Calculated properties

r2SCAN gives Ta2W4Mo in R-3m (+0.8% uniaxial strain along [0001]) an average strain perpendicular to the loading direction of -0.265 %.

r2SCAN+rVV10 predicts that 2H-molybdenum ditelluride in P6₃/mmc (-0.5% axial strain in the [11-20] direction) has an average strain perpendicular to the loading direction of 0.106 %.

HSE06 predicts that silver gallium oxide in I-42d (+2.4% axial strain in the [110] direction) has an average strain perpendicular to the loading direction of -1.040 %.

HSE06+D3 predicts that H₃SBr in R3m (-3% axial strain in the [1-100] direction) has an average strain perpendicular to the loading direction of 1.974 %.